formula & space group & system & method & result \\
\hline
SiGe & P-6m2, hexagonal & +2.4% biaxial strain in the (0001) plane & DFT-PBE & energy relative to the unstrained cell 14.18 meV/atom; mean in-plane stress, positive in tension 4.080 GPa \\
GaAlN2 & R3m & +0.8% biaxial strain in the (0001) plane & PET-MAD-S 1.6 (machine-learned potential) & energy relative to the unstrained cell 2.107 meV/atom; mean in-plane stress, positive in tension 3.779 GPa \\
galena (PbS) & Fm-3m & +3.6% biaxial strain in the (001) plane, other dimensions held & DFT (LDA) & energy relative to the unstrained cell 30.11 meV/atom; mean in-plane stress, positive in tension 5.046 GPa \\
2H graphite (carbon) & - & +3% shear strain between [1-100] and [11-20] & rev-vdW-DF2 & energy relative to the unstrained cell 9.894 meV/atom; shear stress 12.71 GPa \\
MgGeN2 (magnesium germanium nitride) & P3m1, trigonal & +1.5% biaxial strain in the (0001) plane & SevenNet-l3i5 (machine-learned potential) & energy relative to the unstrained cell 5.130 meV/atom; mean in-plane stress, positive in tension 4.314 GPa \\
B2 TiRu & - & -0.5% biaxial strain in the (001) plane & MACE-MPA-0 (machine-learned potential) & energy relative to the unstrained cell 1.061 meV/atom; mean in-plane stress, positive in tension -2.342 GPa \\
B2AsSb & R3m, rhombohedral & +0.75% uniaxial strain along [0001] & MACE-MPA-0 (machine-learned potential) & energy relative to the unstrained cell 0.521 meV/atom; uniaxial stress, positive in tension 1.383 GPa \\
B2NP & P-4m2, tetragonal & -0.5% uniaxial strain along [001] & GFN1-xTB (tight binding) & energy relative to the unstrained cell 0.270 meV/atom; uniaxial stress, positive in tension -1.952 GPa \\